Computed values

InAsSb (Sb content 56.25%)/In0.875Ga0.125As0.875Sb0.125 heterojunction, coherently strained to (001)-oriented GaSb | HSE06+SOC (remark: a layer has next to no gap) | electron barrier from the first layer into the second: -0.273 eV | hole barrier from the first layer into the second: 0.399 eV | computed first layer's gap: 0.017 eV | computed second layer's gap: 0.143 eV